r2SCAN + SOC gives TlLuTe2 (R-3m) (remark: The undoped crystal's own electrons and holes change the coefficient by 10 μV/K or more up to 10¹⁸ per cm³ at 900 K, and the second set's often at heavier doping and lower temperature too. Those values hang on the gap, and on giving electrons and holes the same relaxation time. r2SCAN usually makes a gap too narrow. HSE06 gives these bands a gap of 0.79 eV) an intrinsic a-axis thermopower at 300 K of 83 μV/K, an intrinsic a-axis thermopower at 600 K of -6 μV/K and a c-axis Seebeck coefficient α_c (undoped, T = 300 K) of 881 μV/K.
HSE06 + SOC predicts that tetragonal Ba2Sr2Bi2S (I4/mmm) has an intrinsic a-axis thermopower at 300 K of -217 μV/K, an intrinsic a-axis thermopower at 600 K of -96 μV/K, an intrinsic a-axis thermopower at 900 K of -75 μV/K and a c-axis Seebeck coefficient α_c (undoped, T = 900 K) of 146 μV/K.
r2SCAN + SOC gives monoclinic Sn3SeS3 (P21/m) (remark: The undoped crystal's own electrons and holes change the coefficient by 10 μV/K or more up to 10¹⁹ per cm³ at 300 K, up to 10²⁰ at 600 K and up to 10²⁰ at 900 K, and the second set's often at heavier doping and lower temperature too. Those values, of which some even have their sign reversed, hang on the overlap, and on giving electrons and holes the same relaxation time. r2SCAN can close a real gap. HSE06 gives these bands a gap of 0.20 eV) a thermopower S at 300 K (undoped, direction of second-highest electrical conductivity) of 15 μV/K.
HSE06 + SOC predicts that hexagonal WNiP2 (P63/mmc) has an intrinsic Seebeck coefficient at 300 K of -2 μV/K, an intrinsic Seebeck coefficient at 600 K of -6 μV/K and an intrinsic Seebeck coefficient at 900 K of -8 μV/K.
r2SCAN + SOC predicts that triclinic ZnTaO3 (P-1) has a Seebeck coefficient S of the undoped material in its most conductive direction at 900 K of -9 μV/K, a thermopower S at 900 K (undoped, direction of second-highest electrical conductivity) of -971 μV/K and a Seebeck coefficient S of the undoped material at 900 K along the principal axis of lowest conductivity of -570 μV/K.
r2SCAN + SOC predicts that C12H2AgBr2N4 (P-1) (remark: The undoped crystal's own electrons and holes change the coefficient by 10 μV/K or more up to 10¹⁸ per cm³ at 300 K, up to 10²⁰ at 600 K and up to 10²⁰ at 900 K, and the second set's often at heavier doping and lower temperature too. Those values hang on the gap, and on giving electrons and holes the same relaxation time. r2SCAN usually makes a gap too narrow. HSE06 gives these bands a gap of 0.55 eV) has a Seebeck coefficient S of the undoped material in its most conductive direction at 300 K of 6 μV/K.
HSE06 + SOC predicts that hexagonal Sc2O2Se (P63/mmc) has an intrinsic Seebeck coefficient at 900 K of 65 μV/K.
r2SCAN + SOC gives trigonal CdO (P3m1) (remark: The undoped crystal's own electrons and holes change the coefficient by 10 μV/K or more up to 10¹⁹ per cm³ at 300 K, up to 10²⁰ at 600 K and up to 10²⁰ at 900 K, and the second set's often at heavier doping and lower temperature too. Those values, of which some even have their sign reversed, hang on the gap, and on giving electrons and holes the same relaxation time. r2SCAN usually makes a gap too narrow. HSE06 gives these bands a gap of 1.04 eV) a c-axis Seebeck coefficient α_c (undoped, T = 900 K) of -126 μV/K.
r2SCAN + SOC gives orthorhombic Sn2O(CN2) (Pccn) a c-axis Seebeck coefficient α_c (undoped, T = 900 K) of 55 μV/K.
HSE06 + SOC gives Cu2HgGeTe2S2 (Fmm2) a c-axis Seebeck coefficient α_c (undoped, T = 300 K) of -280 μV/K, a c-axis Seebeck coefficient α_c (undoped, T = 600 K) of -206 μV/K and a c-axis Seebeck coefficient α_c (undoped, T = 900 K) of -185 μV/K.
r2SCAN + SOC predicts that orthorhombic ZrSe3 (Cmcm) (remark: The undoped crystal's own electrons and holes change the coefficient by 10 μV/K or more up to 10¹⁹ per cm³ at 600 K and up to 10²⁰ at 900 K, and the second set's often at heavier doping and lower temperature too. Those values, of which some even have their sign reversed, hang on the gap, and on giving electrons and holes the same relaxation time. r2SCAN usually makes a gap too narrow) has an undoped b-axis Seebeck coefficient at 900 K of 45 μV/K.
HSE06 + SOC predicts that Zn5TeSe4 (I-4m2) has an intrinsic a-axis thermopower at 900 K of -585 μV/K and a c-axis Seebeck coefficient α_c (undoped, T = 900 K) of -1076 μV/K.
HSE06 + SOC gives orthorhombic Ag2HgGeO4 (Fmm2) an intrinsic a-axis thermopower at 600 K of -556 μV/K, an intrinsic a-axis thermopower at 900 K of -391 μV/K, an undoped b-axis Seebeck coefficient at 600 K of -586 μV/K, an undoped b-axis Seebeck coefficient at 900 K of -402 μV/K, a c-axis Seebeck coefficient α_c (undoped, T = 600 K) of -621 μV/K and a c-axis Seebeck coefficient α_c (undoped, T = 900 K) of -424 μV/K.
HSE06 + SOC predicts that orthorhombic CsCuZrSe3 (Cmcm) has an intrinsic Seebeck coefficient at 900 K of 60 μV/K.
r2SCAN + SOC predicts that Sb2Se3 (C2/m) (remark: The undoped crystal's own electrons and holes change the coefficient by 10 μV/K or more up to 10¹⁸ per cm³ at 600 K and up to 10¹⁹ at 900 K, and the second set's often at heavier doping and lower temperature too. Those values, of which some even have their sign reversed, hang on the gap, and on giving electrons and holes the same relaxation time. r2SCAN usually makes a gap too narrow. HSE06 gives these bands a gap of 0.75 eV) has a thermopower S at 900 K (undoped, direction of second-highest electrical conductivity) of -145 μV/K.
r2SCAN + SOC gives orthorhombic Ba2YGeS5 (Cmc21) (remark: The undoped crystal's own electrons and holes change the coefficient by 10 μV/K or more up to 10²¹ per cm³ at 300 K, up to 10²¹ at 600 K and up to 10²¹ at 900 K, and the second set's often at heavier doping and lower temperature too. Those values, of which some even have their sign reversed, hang on the overlap, and on giving electrons and holes the same relaxation time. r2SCAN can close a real gap) an intrinsic Seebeck coefficient at 300 K of 0 μV/K.